Ge(110), with one H on each top Ge atom, after adsorbing 8.8 H per nm², 1.36 nm² cell; HSE06//r²SCAN+rVV10 (remark: a rebuilt layer, which a real surface needn't reach; r2SCAN+rVV10 missed its lab check on level shifts); energy of the highest occupied electronic state in the slab's upper half, with the vacuum level at zero: -5.35 eV; conduction band minimum of the slab's upper half relative to vacuum: -3.08 eV
a-SiO_x with x = 1.5 (simulation cell: Si$_{44}$O$_{66}$), reaction Si-Si + HCl → Si-Cl + H-Si of one molecule with one Si-Si bond, transition state, at a typical 2.37 Å Si–Si bond, attacked Si bonded to 3 O and 1 Si, leaving Si to 2 O and 2 Si at 99°, 109° and 117° to the bond; r²SCAN+rVV10 (remark: the glass is a bond-switching model; other bonds change too); imaginary frequency (rest of the glass fixed): 770 1/cm; attacked silicon to leaving silicon distance: 2.71 Å; Si(attacked)–Cl(molecule) distance: 3.03 Å; distance between the Cl of the molecule and the transferred H: 1.68 Å; d(Si_leaving–H_transferred): 1.80 Å
monoclinic (P21/c) HfO2 with Sc on 6.25% of the cation sites and V on 6.25% of the cation sites, stress-free, one quasi-random Hf28Sc2V2O64 cell; r²SCAN+rVV10 (remark: not checked against measurements); E − E_Pca2_1: -42.6 meV per formula unit
MgZn7Se8 [F-43m], Hf on Zn's site, an ordered alloy, on the 4b site with 4 Se neighbours at a mean 2.47 Å; DD-RSH-CAM (remark: a lower state may be missing); most positive stable charge state: 2 e; lowest charge state that is stable: 0.00 e
N_O near the Al$_2$O$_3$/Al$_{0.25}$Ga$_{0.75}$N(0001) interface, 1.0 Å inside the amorphous Al$_2$O$_3$ from interface 1, where it meets the Ga face (0001) of Al$_{0.25}$Ga$_{0.75}$N, site with bonds to 2 Al and 1 Ga; HSE06 (remark: one site in one model; the defect moves or rebonds away from this site); net spin magnetic moment in charge state +5: 0.00 Bohr magnetons; shortest bond distance from the N atom, to a neighbouring O, charge state +5: 1.229 Å; atomic charge of N in the intrinsic atomic orbital basis, charge state +5: 0.37 e
gaseous Mo(NHSi(NH2)3)(OH)F4; ωB97X-D3(BJ) (remark: a species has a lower, rearranged form); μ: 7.51 D
zircon-type ZrSiO$_4$, P–H defect pair (P$_{Si}$–H$_{i}$), charge 0, Cs symmetry, local vibrational mode: the highest of 5, mainly a stretch of P-H; r2SCAN (remark: rough, as the stretch pulls hard on its neighbours); harmonic frequency ω: 2597 1/cm; harmonic vibrational frequency of the deuterated defect (H → D): 1859 1/cm
amorphous In-Ga-Zn oxide (In:Ga:Zn = 2:3:1), O atom (bonded to 2 In and 2 Ga; to 1 In, 1 Ga and 1 Zn without the defect; 2.94 Å from the defect) at an O vacancy with one H 3.4 Å away (charge -1; as H on metal; the missing O was bonded to 2 In, 1 Ga and 1 Zn; the metals nearest to the vacant site are In at 1.5 Å, In at 1.8 Å, In at 2.6 Å, In at 2.8 Å and Ga at 3.4 Å); r2SCAN (remark: not checked against measurements; a learned potential made the glass; metals trap two of the electrons, and in HSE06 such forms are almost never as stable as charge +1; without the cell's charged background, about 0.2 eV higher per unit of positive charge; with the core hole its sign may differ); ΔE$_B$(O 1s, initial state) with respect to the pristine-film O average: -0.28 eV; defect-induced initial-state shift in the O 1s binding energy of the same atom: 0.18 eV
supported Mg_4 cluster on bare InP(110), lowest-energy structure found, unreacted with the surface; PBEsol (remark: the same calculation in r2SCAN+rVV10 missed its lab check; a much lower form may have been missed; rests on an intact structure that is metastable against reacting with the surface; the flat form isn't level); formation energy per atom with respect to bulk metal: 0.23 eV; average binding energy per atom of the supported cluster, free-atom reference (positive = bound): 1.49 eV; dissociation energy into adsorbed 2-atom and 2-atom clusters: 0.14 eV
a-InGaZnO (In:Ga:Zn = 1:1:2), Zn atom (bonded to 4 O; 3.56 Å from the defect) at an O vacancy holding two H (charge +2; as one H on metal and a hydroxyl; the missing O was bonded to 1 In, 1 Ga and 2 Zn; nearest metals Zn at 2.0 Å, Zn at 2.0 Å, In at 2.2 Å, Ga at 2.4 Å and Zn at 3.4 Å); HSE06 on r²SCAN geometries (remark: such values missed their lab check; a learned potential made the glass); ⁶⁷Zn quadrupolar coupling constant C_Q: 15.0 MHz
Sn-N bond-breaking reaction in wet etching of an oxidized tin nitride surface (modeled as the cluster SnF$_3$-NHSn(OH)$_3$) by aqueous HCl, extra explicit H2O: 3, etchant: 1 mol/L, preassociated, pathway: metal binds incoming ligand first; r²SCAN-D4/SMD//B3LYP-D4 (remark: this method missed its lab check; no saddle was found, so a constrained structure stands in for it; includes the metal's uptake of water; the metal may hold too few waters; forms with a further bridge, which can be much lower, were left out); relative free energy of TS2 at 25 °C (Sn-N cleavage, separated reactants taken as zero): -122.7 kJ mol⁻¹
clean (111) surface of iridium, O atom (in C4H10AlO; bonded to C and Al, and to Ir of the surface) of the adsorbed product of the step AlMe2(OiPr) → AlMe(OiPr)* + Me*, at a coverage of 0.98/nm²; RPBE ΔSCF on r²SCAN+rVV10 geometries (remark: not checked against measurements; the product may have lower forms); core-level O 1s binding-energy shift (relative to O bonded to C and Al in gaseous AlMe2(OiPr), after adding the adsorbate-free surface's work function): -0.38 eV